At the PET-MAD-S 1.6 (machine-learned potential) level, SnGe5 in I-4m2 shows an average volume per atom of 25.0 Å³ per atom.
According to LDA, LaB6 in Pm-3m has a lowest q = 0 optical phonon frequency ν_opt (minus sign if imaginary) of 189.3 cm⁻¹.
According to PBE0, NaInGeS4 in P63 (at 8 GPa) has a calculated energy band gap of 3.13 eV.
According to rev-vdW-DF2, ReWSe2Te2 in P-6m2 has a near-Fermi-level density of states (DOS, window half-width ≈ 0.2 eV) of 0.435 states/eV per atom.
At the PBEsol level, Li2TiMoO4 in P-6m2 (remark: doubtful) shows a near-Fermi-level density of states (DOS, window half-width ≈ 0.2 eV) of 0.481 states/eV per atom and a max. atomic spin moment m_s of 0.473 μ_B.
At the PBE+D3(BJ) level, BaSr2MgGe2O8 in P-3m1 (-4.5% biaxial strain in the (0001) plane, other dimensions held) shows a conduction-band effective mass of 0.40 m₀.
At the r2SCAN level, fluorite-type PtAl2 in Fm-3m (on the lattice of PtGa2) shows an elastic tensor component C44 of 50.14 GPa, a ν_VRH of 0.350, a longitudinal acoustic velocity (polycrystalline average) of 4.920 km s⁻¹, a shear sound speed (polycrystalline) of 2.362 km s⁻¹ and a Θ_D (elastic) of 305.1 K.
At the PBE level, MoH in P42/mmc shows a ΔH_f of 0.16 eV per atom.
According to r2SCAN, AuBiSe2 in P3m1 has a near-Fermi-level density of states (DOS, window half-width ≈ 0.2 eV) of 0.238 states/eV per atom and a mean Fermi velocity ⟨v_F⟩ of 4.335 10⁵ m/s.
According to PET-OMAD-S+D3(BJ) (machine-learned potential), Cu2CaSnSe4 in I-42m (remark: doubtful: it relaxed to a cell whose proportions differ from the given one's by over 8%) has an elastic tensor component C11 of 80.39 GPa, an elastic tensor component C12 of 66.07 GPa, an elastic tensor component C13 of 51.05 GPa, an elastic tensor component C33 of 47.53 GPa and an elastic tensor component C44 of -3.60 GPa.
According to PET-OMAD-S (machine-learned potential), NiAs-type PtSb (+2% biaxial strain in the (0001) plane, other dimensions held) has an E_strain of 13.29 meV atom⁻¹ and an average in-plane stress (σ_xx + σ_yy)/2 (tensile > 0) of 4.913 GPa.
At the PBEsol level, Chevrel-phase LiMo6Se8 in R-3 shows a unit-cell parameter a of 9.508 Å, a c of 11.31 Å, a crystal density of 6.833 g/cc, an average nearest-neighbor distance of 2.523 Å, a shortest bond length from Li to its first coordination sphere of 2.512 Å and a longest Li bond length in the first coordination shell of 2.512 Å.
According to r2SCAN, Ga4GeSe8 in C2/m (remark: doubtful: it includes the strain energy of another functional's geometry) has a ΔH_f of -0.44 eV per atom.
At the LDA level, LaOF in R-3m (on the lattice of YOF) shows a calculated E_g^dir of 4.257 eV.
At the LDA level, PtCu3Sn4 in P2/m (-1% biaxial strain in the (010) plane) shows a calculated energy band gap of 0.00 eV.
At the LDA level, IrP4 in Immm shows an average volume per atom of 14.9 Å³ per atom.
According to PBE+D3(BJ), WMoS4 in R3m (-1.2% biaxial strain in the (0001) plane) has a unit-cell parameter a of 3.117 Å, a c of 36.30 Å, a crystal density of 6.655 g/cc, an average nearest-neighbor distance of 2.395 Å, a shortest bond length from S to its first coordination sphere of 2.391 Å and a longest S bond length in the first coordination shell of 2.400 Å.
According to r2SCAN, Cu4MnF7 in F-43m has a net magnetic moment μ of 0.33 μB/atom.
According to r2SCAN, η-Cu2In in P63/mmc has a near-Fermi-level density of states (DOS, window half-width ≈ 0.2 eV) of 0.173 states/eV per atom.
At the PBE0@PBE level, alpha-quartz-type GaAsO4 shows a calculated energy band gap of 5.68 eV.
At the PBE level, Zn2SSe in P-4m2 (+1.2% uniaxial strain along [001]) shows an E_strain of 0.409 meV atom⁻¹ and a uniaxial tensile stress (negative in compression) of 0.630 GPa.
At the PET-OMat-S (machine-learned potential) level, TaNbN2 in P3m1 (remark: without LO-TO splitting) shows a highest phonon wavenumber at q = 0 (without LO–TO splitting) of 663 cm⁻¹.
At the PBE level, ScGaAl2N4 in Pm shows a calculated E_g^dir of 3.251 eV.
At the GW (G0W0 from PBE) level, A-type La2O3 (-1% biaxial strain in the (0001) plane) (remark: doubtful: the step to a band edge, which was taken from another method's bands, may not hold here) shows a calculated energy band gap of 5.29 eV. As measured, unstrained La2O3 (P-3m1) has a band gap of 5.4 eV.
According to PBE+U, NiWO3F2 in Cmcm has a unit-cell parameter a of 3.699 Å, a unit-cell edge length b of 10.20 Å and a c of 9.762 Å.
According to PBE, Ba2SrHf3O9 in Cmmm has a crystal density of 7.853 g/cc, an average nearest-neighbor distance of 2.261 Å, a unit-cell parameter a of 5.925 Å, a unit-cell edge length b of 17.76 Å, a c of 4.187 Å and a mean distance between the hafnium site and the 6 closest atoms of 2.094 Å.
According to PBEsol, YLuSi2O7 in C2 has a unit-cell parameter a of 6.798 Å, a unit-cell edge length b of 8.884 Å, a c of 4.732 Å, a crystal density of 5.130 g/cc, an average nearest-neighbor distance of 1.740 Å and an angle between the a and c axes of the conventional cell of 101.9 °.
At the PBE+D3(BJ) level, TaMoSe4 in P-6m2 (+2.4% uniaxial strain along [1-100]) shows an average volume per atom of 20.8 Å³ per atom.
At the Stillinger-Weber (force field) level, Hg6S5Se in P-4m2 shows an average volume per atom of 25.6 Å³ per atom.
At the PBEsol level, CuSn in P63/mmc (on the lattice of AuSn) shows an elastic tensor component C13 of 9.56 GPa, an elastic tensor component C33 of 43.75 GPa, an elastic tensor component C44 of 20.23 GPa, a ν_VRH of 0.203, a longitudinal acoustic velocity (polycrystalline average) of 2.738 km s⁻¹ and a shear sound speed (polycrystalline) of 1.672 km s⁻¹.
According to HSE06, chalcopyrite ZnSnAs2 in I-42d has a calculated energy band gap of 0.74 eV. Experiment gives it a band gap of 0.7 eV.
According to PBE+D3(BJ), Ga2AlB3As6 in Amm2 has a crystal density of 4.014 g/cc, an average nearest-neighbor distance of 2.184 Å, a unit-cell parameter a of 7.205 Å, a unit-cell edge length b of 3.786 Å, a c of 19.67 Å and a mean distance between the arsenic site and the 3 closest atoms of 2.185 Å.